Computed values

r2SCAN meta-GGA gives YGe3N3 in P21/c a crystal density of 5.09 g cm⁻³, an E_compound − E_competing phases of 72 meV/atom, an atomization energy per atom of 4.87 eV per atom and an electronic DOS g(EF) of 0.03 per eV per atom.